r2SCAN predicts that NiTi3S6 in R-3 has a first moment of the normalized nickel partial phonon density of states of 133 cm^-1, a first moment of the normalized titanium partial phonon density of states of 198 cm^-1 and a first moment of the normalized sulfur partial phonon density of states of 268 cm^-1.

r2SCAN gives SrBiO(AsO4) in P-1 a first moment of the normalized strontium partial phonon density of states of 135 cm^-1, a first moment of the normalized bismuth partial phonon density of states of 110 cm^-1, a first moment of the normalized arsenic partial phonon density of states of 326 cm^-1 and a first moment of the normalized oxygen partial phonon density of states of 421 cm^-1.

r2SCAN gives K2Pd3S4 in Fddd a first moment of the normalized potassium partial phonon density of states of 83 cm^-1, a first moment of the normalized palladium partial phonon density of states of 148 cm^-1 and a first moment of the normalized sulfur partial phonon density of states of 249 cm^-1.

r²SCAN+U gives Ba3Mn2O6 in I4/mmm a first moment of the normalized barium partial phonon density of states of 110 cm^-1, a first moment of the normalized manganese partial phonon density of states of 256 cm^-1 and a first moment of the normalized oxygen partial phonon density of states of 313 cm^-1.

r²SCAN+rVV10 gives C4H6CuO6 in P21/c a first moment of the normalized copper partial phonon density of states of 207 cm^-1, a first moment of the normalized hydrogen partial phonon density of states of 1680 cm^-1, a first moment of the normalized carbon partial phonon density of states of 896 cm^-1 and a first moment of the normalized oxygen partial phonon density of states of 515 cm^-1.

r2SCAN gives Bi2O3 in P21/c a first moment of the normalized bismuth partial phonon density of states of 105 cm^-1 and a first moment of the normalized oxygen partial phonon density of states of 358 cm^-1.

r²SCAN+rVV10 predicts that Ba4ZrSe6 in R-3c has a first moment of the normalized barium partial phonon density of states of 85 cm^-1, a first moment of the normalized zirconium partial phonon density of states of 150 cm^-1 and a first moment of the normalized selenium partial phonon density of states of 125 cm^-1.

r2SCAN predicts that SrY2O4 in Cmcm has a first moment of the normalized strontium partial phonon density of states of 141 cm^-1, a first moment of the normalized yttrium partial phonon density of states of 194 cm^-1 and a first moment of the normalized oxygen partial phonon density of states of 371 cm^-1.

r²SCAN+rVV10 predicts that RbNdS2 in R-3m has a first moment of the normalized rubidium partial phonon density of states of 83 cm^-1, a first moment of the normalized neodymium partial phonon density of states of 110 cm^-1 and a first moment of the normalized sulfur partial phonon density of states of 209 cm^-1.

r2SCAN gives M-DyNbO4 a first moment of the normalized dysprosium partial phonon density of states of 137 cm^-1, a first moment of the normalized niobium partial phonon density of states of 266 cm^-1 and a first moment of the normalized oxygen partial phonon density of states of 444 cm^-1.

r2SCAN gives Ir3S8 in R-3 a mean phonon frequency of 274 cm^-1, a Debye temperature from the first moment of the phonon density of states of 525 K, a widest phononic band gap of 19 cm^-1, a zero-point energy (ZPE) of 50.9 meV atom⁻¹ and a cv at 298 K of 0.281 J/g·K.

r²SCAN+rVV10 gives CuAu-ordered CuInTe2 in P-4m2 a first moment of the normalized copper partial phonon density of states of 122 cm^-1, a first moment of the normalized indium partial phonon density of states of 116 cm^-1 and a first moment of the normalized tellurium partial phonon density of states of 115 cm^-1.

r²SCAN+U gives RbMoO(PO4)Cl in P4/nmm a first moment of the normalized rubidium partial phonon density of states of 72 cm^-1, a first moment of the normalized molybdenum partial phonon density of states of 247 cm^-1, a first moment of the normalized phosphorus partial phonon density of states of 643 cm^-1, a first moment of the normalized oxygen partial phonon density of states of 490 cm^-1 and a first moment of the normalized chlorine partial phonon density of states of 161 cm^-1.

r2SCAN gives Y2CoIn8 in P4/mmm a first moment of the normalized yttrium partial phonon density of states of 136 cm^-1, a first moment of the normalized cobalt partial phonon density of states of 165 cm^-1 and a first moment of the normalized indium partial phonon density of states of 102 cm^-1.

r2SCAN predicts that rhombohedral Ni3Se2 in R32 has a first moment of the normalized nickel partial phonon density of states of 190 cm^-1 and a first moment of the normalized selenium partial phonon density of states of 181 cm^-1.

r²SCAN+U predicts that Mn3B7O13I in F-43c has a first moment of the normalized manganese partial phonon density of states of 175 cm^-1, a first moment of the normalized boron partial phonon density of states of 836 cm^-1, a first moment of the normalized oxygen partial phonon density of states of 596 cm^-1 and a first moment of the normalized iodine partial phonon density of states of 89 cm^-1.

r2SCAN gives Zn3GaAlSe6 in R3 a first moment of the normalized zinc partial phonon density of states of 145 cm^-1, a first moment of the normalized gallium partial phonon density of states of 176 cm^-1, a first moment of the normalized aluminum partial phonon density of states of 307 cm^-1 and a first moment of the normalized selenium partial phonon density of states of 154 cm^-1.

r²SCAN+rVV10 predicts that Rb2Al2Sb3 in C2/m has a mean phonon frequency of 130 cm^-1, a Debye temperature from the first moment of the phonon density of states of 250 K, a widest phononic band gap of 35 cm^-1, a zero-point energy (ZPE) of 24.2 meV atom⁻¹ and a cv at 298 K of 0.283 J/g·K.

r²SCAN+rVV10 predicts that Ba(OH)I in Pnma has a first moment of the normalized barium partial phonon density of states of 89 cm^-1, a first moment of the normalized oxygen partial phonon density of states of 326 cm^-1, a first moment of the normalized hydrogen partial phonon density of states of 1514 cm^-1 and a first moment of the normalized iodine partial phonon density of states of 64 cm^-1.

r2SCAN predicts that CsTl(SO4)2 in P-3 has a first moment of the normalized cesium partial phonon density of states of 56 cm^-1, a first moment of the normalized thallium partial phonon density of states of 102 cm^-1, a first moment of the normalized sulfur partial phonon density of states of 665 cm^-1 and a first moment of the normalized oxygen partial phonon density of states of 485 cm^-1.

r2SCAN gives AlB2-type NbB2 a first moment of the normalized niobium partial phonon density of states of 197 cm^-1 and a first moment of the normalized boron partial phonon density of states of 610 cm^-1.

r²SCAN+U gives Cs3Co2F9 in C2/c a first moment of the normalized cesium partial phonon density of states of 62 cm^-1, a first moment of the normalized cobalt partial phonon density of states of 261 cm^-1 and a first moment of the normalized fluorine partial phonon density of states of 261 cm^-1.

r²SCAN+rVV10 gives FeCH3PO3·H2O in P21 a first moment of the normalized iron partial phonon density of states of 198 cm^-1, a first moment of the normalized hydrogen partial phonon density of states of 1621 cm^-1, a first moment of the normalized carbon partial phonon density of states of 700 cm^-1, a first moment of the normalized phosphorus partial phonon density of states of 603 cm^-1 and a first moment of the normalized oxygen partial phonon density of states of 465 cm^-1.

r²SCAN+U+rVV10 gives LiCrBr4 in P2/m a first moment of the normalized lithium partial phonon density of states of 263 cm^-1, a first moment of the normalized chromium partial phonon density of states of 229 cm^-1 and a first moment of the normalized bromine partial phonon density of states of 120 cm^-1.